First-principles data

| Compound | System | Theory | Remark | Result |
|---|---|---|---|---|
| monoclinic HfO2 | N–C defect pair (N_O–C_O), charge +2, spin 1/2, on the O site with 3 Hf at a mean 2.08 Å and the O site with 3 Hf at a mean 2.08 Å, about C1 symmetry, nucleus: Hf with 5 O at 2.05 to 2.15 Å, 1 N at 2.25 Å and 1 C at 2.27 Å, 2.27 Å from the atom with the most spin | PBEsol on HSE06 geometries | hardly checked against measurements for such a metal; the orbital term is left out, and may be large; the isotropic part lacks core polarization | isotropic hyperfine coupling constant of ¹⁷⁷Hf -9.69 MHz; ¹⁷⁷Hf anisotropic hyperfine parameter b (A∥ = a + 2b) 14.8 MHz |
| the aqueous cleavage of the Si-N bond of Si(OH)3-NHBH2 (a cluster model of SiBN) by HF with H3O⁺ | 3 further explicit waters, etchant at 1 mol/L, its parts already together, associative path | ωB97M-V/C-PCM//B3LYP-D4 | this method missed its lab check; ωB97M-V's Si-N barriers are far below those from measured etch rates | maximum Gibbs energy rise from the reactants or any minimum to a later transition state at 25 °C 71.8 kJ/mol; log10 of the per-bond transition state theory rate in s⁻¹ at 25 °C with 1 M preformed etchant complex 0.2 |
| MoOCl3* + B* -> MoOCl2* + BCl* on Mo (110) | - | RPBE//rev-vdW-DF2 | only an estimate, as no saddle converged | E_act vs. separately adsorbed reactants 1.08 eV |
| (0001)-oriented wurtzite AlN between shorted (110)-oriented molybdenum electrodes | 10 cation planes thick, bcc Mo strained to fit the film, abrupt single-domain model, planes counted from the interface that the polarization points away from | r2SCAN+rVV10 | not checked against measurements | electronic density of states D(EF) in cation layer 1 0.0086 per eV per cation; electronic density of states D(EF) in cation layer 2 0.00066 per eV per cation; electronic density of states D(EF) in cation layer 3 6.7e-05 per eV per cation; electronic density of states D(EF) in cation layer 4 6.9e-06 per eV per cation; electronic density of states D(EF) in cation layer 5 1.5e-06 per eV per cation; electronic density of states D(EF) in cation layer 6 5e-06 per eV per cation |
| one Mo atom on free-standing 1L 1H-MoS2 with a 21.8°-misoriented 5-7 tilt boundary with S-S bonds | at its final position after adsorption | r2SCAN+rVV10 | the spin state depends on the k-mesh | Hirshfeld-partitioned spin magnetization on Mo 0.00 Bohr magnetons; total magnetisation 2 Bohr magnetons |
| h-BN | Y substituting for B | r2SCAN+rVV10 with HSE06 band edges | may be too deep; less sure for a partly filled d or f shell; the host's gap may be too narrow | acceptor ionization energy (0/-1) 5.03 eV; trap depth Ec − Et (0/-1) 0.49 eV |
| aqueous conversion of [Co(C3H2O4)(H2O)4] (octahedral, quartet, ligand bound by 2 carboxyl O) to [Co(C3H2O4)(H2O)5] (octahedral, quartet, ligand bound by 1 carboxyl O) | balanced by liquid water; ligand, in any protonation state: malonate | ωB97M-V/SMD//B3LYP-D4 with no outer waters | not checked against measurements | standard Gibbs energy change at 25 °C 20.3 kJ/mol |
| S diffusion into the Al-terminated RuAl(100) surface | 1.4 S atoms/nm², from the lowest-energy site within 2.15 Å below the surface to the lowest-energy site at a depth of 2.15–4.3 Å | rev-vdW-DF2 | not checked against measurements; a host atom moved far off its site; metastable, as a structure with a displaced host atom lies over 1 eV lower; the saddle leads to a state with a displaced host atom | overall energy barrier without zero-point correction 1.13 eV; ΔZPE‡ -0.01 eV; rate prefactor ν at 300 °C 3.7e+12 s⁻¹ |
| SiO2/Si0.75Ge0.25(001) strained to Si | Si dangling bond (backed by two Si and one Ge, a centre of the Pb family) near the interface, 0.9 Å into the Si0.75Ge0.25 from interface 1, total charge 0, reaction: Si-H + H2O → Si-OH + H2 | HSE06 | one path at one site in one model; an end point may not be fully relaxed; the reactants have a lower arrangement; not checked against measurements | forward reaction barrier 1.42 eV; reaction energy ΔEr (EFS − EIS) -0.37 eV |
| gas-phase dissociative electron attachment e⁻ + tBuNHNH2 → tBu⁻ + N2H3 | parent molecule: tert-butylhydrazine | CCSD(T)//ωB97X-D3(BJ) | not checked against measurements | thermodynamic threshold (T = 0 K) 2.83 eV |
| the gas-phase dissociative ionization e⁻ + SiMe2F(NHSiMe3) → SiMe2F⁺ + NHSiMe3 + 2 e⁻ | - | r2SCAN-D4//ωB97X-D3(BJ) | not checked against measurements | thermodynamic threshold (T = 0 K) 11.67 eV |
| the gas-phase ion-pair formation e⁻ + ZnH(SiMe3) → ZnH⁻ + SiMe3⁺ + e⁻ | - | B2GP-PLYP-D3(BJ)//ωB97X-D3(BJ) | not checked against measurements | thermodynamic threshold (T = 0 K) 8.29 eV |
| clean (110) facet of W | reaction SiMe3(NHSiMe3) → hmds* + H* (by N-H scission; SiMe3(NHSiMe3) = hexamethyldisilazane), surface cell area 1.13 nm² | rev-vdW-DF2//r2SCAN+rVV10 | not checked against measurements | E(adsorbed products) − E(separated reactants), with the surface annealed -1.30 eV |
| w-AlN | O interstitial, charge state +1, 1 unpaired electron, free-carrier scattering neglected, defect concentration 1×10²⁰ cm⁻³, directionally averaged | HSE06 (partly with r2SCAN force constants) + T-matrix and Boltzmann transport | the same calculation in r2SCAN missed its lab check on dopants that give free carriers; the defect's scattering is probably a little low; leaves out scattering by the defect's spin or reorientation | lattice thermal conductivity at 300 K with defect scattering from force-constant changes only (defect mass neglected) 206 W/mK |
| HF adsorbed on amorphous SiO2 functionalized with Si-CH3 groups at 4.1 per nm² | molecularly adsorbed at 0.69 per nm² | HSE06-D3//r2SCAN+rVV10 | not checked against measurements; one small patch, and a learned potential made the glass | ΔE_ads (negative means binding) -0.39 eV |
| bare TiN(100) surface versus an amorphous Al2O3 surface with 7.2 OH per nm² | initial uptake of bis(tert-butylimido)bis(dimethylamido)molybdenum after the inhibitor bis(dimethylamino)dimethylsilane (100 Pa; a full layer wherever it stays), at 10 Pa precursor | transition-state theory on r2SCAN+rVV10 (no better than guessing on published processes) | this method missed its lab check on sticking probabilities; first steps on ideal surfaces, not a film's selectivity; one patch of a glass that a learned potential made; the limits are for a further step that takes 1 s or no time; the slab has a lower form; this approach missed its lab check on selectivity; uptake on TiN(100) may be too low | lower limit of the base-10 logarithm of the rate of uptake on TiN(100) relative to that on Al2O3 at 150 °C -3.8; upper bound on log10(r_TiN(100)/r_Al2O3) at 150 °C -1.3 |